First-principles data

Formula; Space group; System; Functional; Remark; Result
α-quartz SiO2; P3221; iron interstitial (Fe_i), net spin 3 μB at charge -1 and 2 μB at charge -2, in a metastable form at charge -1; DD-r2SCAN; such values missed their lab check; "energy released on relaxing charge state -1 from the equilibrium geometry of charge state -2 to its own 1.38 eV; Huang-Rhys parameter for charge state -1, from the relaxed geometry of charge state -2 53; effective phonon energy ħΩ in charge state -1, along the -1/-2 configuration coordinate 21 meV; energy released on relaxing charge state -2 from the equilibrium geometry of charge state -1 to its own 1.47 eV; Huang-Rhys parameter for charge state -2, from the relaxed geometry of charge state -1 63; effective phonon energy ħΩ in charge state -2, along the -1/-2 configuration coordinate 19 meV"
Tl11Cd2Cs5; Amm2; r2SCAN structure, axes a < c < b; r2SCAN + Boltzmann transport with a constant relaxation time; "this method missed its lab check on Hall coefficients for a constant mean free path; so anisotropic that a polycrystal's value can lie far from the mean"; "low-field Hall coefficient R_0 for H ∥ a at T = 295 K 145 ×10⁻¹⁰ m³/C; ordinary Hall coefficient R_0 at 295 K in a weak field parallel to b (negative for electron-like carriers) 33.2 ×10⁻¹⁰ m³/C; initial slope dρ_H/dB of the ordinary Hall resistivity at 295 K for B ∥ c (negative if electron-like) 29.5 ×10⁻¹⁰ m³/C; directional mean of the ordinary Hall coefficient for ω_cτ ≪ 1 at 295 K (R_H < 0 for electrons) 69.1 ×10⁻¹⁰ m³/C"